Simulation summary

The Niᵢ-In_{Si} complex in diamond cubic Si (space group Fd3̄m) (charge-state-specific ground-state geometry) was studied in DD-r²SCAN, where its lowest of the three principal elastic dipole components, charge -1, Fermi level pinned to the VBM (positive = lattice dilation) equals 8.5 eV, its middle eigenvalue of the elastic dipole tensor, charge state -1, E_F at the valence band maximum (positive for lattice expansion) equals 8.5 eV and its maximum eigenvalue of the elastic dipole tensor P_ij for q = -1 and E_F = E_VBM (positive = expansive) equals 10.0 eV.

Within r²SCAN, the Y_{Al}-Mg_{Al} complex in α-Al₂O₃ (space group R3̄c) (charge-state-specific ground-state geometry) (remark: not checked against measurements) is found to have a lowest of the three principal elastic dipole components, charge -1, Fermi level pinned to the VBM (positive = lattice dilation) of 17.5 eV, a middle eigenvalue of the elastic dipole tensor, charge state -1, E_F at the valence band maximum (positive for lattice expansion) of 33.6 eV and a maximum eigenvalue of the elastic dipole tensor P_ij for q = -1 and E_F = E_VBM (positive = expansive) of 36.8 eV.

Within r²SCAN, the Ti_{Hf}-Ca_{Hf} complex in monoclinic HfO₂ (space group P2₁/c) (charge-state-specific ground-state geometry) (remark: the pair may not be bound; the supercell may bias an open shell's anisotropy; not checked against measurements) is found to have a lowest of the three principal elastic dipole components, charge -3, Fermi level pinned to the VBM (positive = lattice dilation) of 6.8 eV, a middle eigenvalue of the elastic dipole tensor, charge state -3, E_F at the valence band maximum (positive for lattice expansion) of 8.2 eV and a maximum eigenvalue of the elastic dipole tensor P_ij for q = -3 and E_F = E_VBM (positive = expansive) of 20.5 eV.

Within r²SCAN, the V_{N}-S_{N} complex in hexagonal GaN (charge-state-specific ground-state geometry) (remark: the pair may not be bound; not checked against measurements) is found to have a lowest of the three principal elastic dipole components, charge +2, Fermi level pinned to the VBM (positive = lattice dilation) of 13.1 eV, a middle eigenvalue of the elastic dipole tensor, charge state +2, E_F at the valence band maximum (positive for lattice expansion) of 15.6 eV and a maximum eigenvalue of the elastic dipole tensor P_ij for q = +2 and E_F = E_VBM (positive = expansive) of 18.5 eV.

The Zn_{Ga}-Fe_{Ga} complex in β-Ga₂O₃ (charge-state-specific ground-state geometry) was studied in DD-r²SCAN (remark: the supercell may bias an open shell's anisotropy; not checked against measurements), where its algebraically smallest eigenvalue of P_ij, the elastic dipole tensor, in the 0 charge state (positive if the crystal expands) equals -0.2 eV, its middle principal value of the elastic dipole tensor P_ij at q = 0 (positive = expands the crystal) equals 2.4 eV and its largest eigenvalue of the defect force-dipole tensor at charge 0 (positive when the defect expands the lattice) equals 4.3 eV.

Within HSE06, the V_{Si}-V_{C} complex in 4H-SiC (charge-state-specific ground-state geometry) (remark: the spin is unsure; not checked against measurements) is found to have an algebraically smallest eigenvalue of P_ij, the elastic dipole tensor, in the 0 charge state (positive if the crystal expands) of -5.4 eV, a middle principal value of the elastic dipole tensor P_ij at q = 0 (positive = expands the crystal) of -5.2 eV and a largest eigenvalue of the defect force-dipole tensor at charge 0 (positive when the defect expands the lattice) of 4.6 eV.